First-principles data

amorphous indium-zinc oxide (2:1 In:Zn), H atom (neighbours In at 1.88 Å (which has 5 O), In at 2.11 Å (5 O); nearest O at 2.73 and 2.87 Å) at an O vacancy holding one H (charge +1; as H on metal; the missing O was bonded to 3 In and 1 Zn; nearest metals In at 2.1 Å, In at 2.2 Å, In at 2.5 Å, Zn at 2.7 Å and In at 3.6 Å) | LAK on r2SCAN geometries (remark: such values missed their lab check, which had only other elements; a learned potential made the glass; includes a lasting rearrangement of the glass) | ²H C_Q 0.051 MHz | quadrupolar asymmetry parameter η_Q 0.05